- Hf1 Nb1 O6 Sr2 (space group P4/mmm): PBEsol DOS within ~0.2 eV of E$_{F}$ 0.230 states/eV per atom